Calculated properties

α-cristobalite SiO2(101) with 4.9 single silanols per nm², band of the O-H stretch of hydrogen-bonded OH bonded to Si (one mode per cell) at the reacting site after the step O-HfI3* + H2S → O-HfI2(SH)* + HI (earlier: HfI4 binds at O-H and loses I as HI), 1.6 nm² cell; GGA-PBEsol (remark: such values missed their lab check in r2SCAN+rVV10; the product may have lower forms); harmonic vibrational wavenumber ν̃: 3193 cm^-1